β-W(100) grown on dinickel silicide (100) | r2SCAN+rVV10 | work of interfacial separation: 5.06 J/m² | shortest nearest-neighbour distance across the interface: 2.41 Å | work function difference (film minus the substrate): 0.495 eV
barium oxide (100) grown on RbLaO2(10-14) | r2SCAN+rVV10 | work of interfacial separation: 1.07 J/m² | shortest nearest-neighbour distance across the interface: 2.52 Å | interface dipole barrier: -0.0340 eV